First-principles data

rev-vdW-DF2 run on Mn₂(C₈H₂₀O₄Sb)₄ crystal, molecular crystal, space group P-1, 1 formula unit per primitive cell finished: density = 1.773 g/cm³
PBEsol run on IrAl (No. 221), randomly distributed substitutional W on Ir sites, 6.1 per 100 lattice sites, or 12% of the Ir sites finished: density = 13.3 g/cm³, volume change from the perfect crystal with as many sites (uncertain by 0.5 points or more) = 1.5 %